Calculated properties

Q: What does PBEsol0 give for BaRaPd2O6 [P3m1]?
A: The computed minimum direct band gap is 4.382 eV.

Task: estimate the HISS result for chalcopyrite CuAlS₂ [I4̄2d] ((110) biaxial strain, ε = -1.5%).
Answer: computed minimum direct band gap 3.569 eV, strain-induced change in total energy 4.196 meV/atom and avg. in-plane stress (+ = tension) -2.440 GPa
As measured, unstrained CuAlS2 (I-42d) has a band gap of 3.58 eV (single crystal, A exciton series limit, low temperature, exciton reflectivity).

Q: What does PBEsol give for Sc4Ga3N7 [R3m]?
A: The computed minimum direct band gap is 1.188 eV.

Q: What does r2SCAN+D4 give for orthorhombic In₂GaBP₄ [Pmm2]?
A: The computed minimum direct band gap is 0.957 eV.

Q: What does r2SCAN give for rhombohedral In₂Al₃P₂Sb₃ [R3m]?
A: The computed minimum direct band gap is 0.213 eV.

Task: estimate the HISS result for monoclinic Ca₂Cu₄Te₃Se [Cm].
Answer: computed minimum direct band gap 2.018 eV and hole effective mass mh* harmonically averaged over directions 0.295 m₀

Q: What does HSE06 give for rhombohedral Na₂CaGeCl₆ [R3] ((0001) biaxial strain, ε = -2.25%)?
A: The computed minimum direct band gap is 5.132 eV.

Q: What does HSE06 give for KAg2SbSe4 [I-42m] (-1% biaxial strain in the (100) plane)?
A: The computed minimum direct band gap is 1.797 eV, the strain-induced change in total energy is 0.431 meV/atom and the avg. in-plane stress (+ = tension) is -0.208 GPa.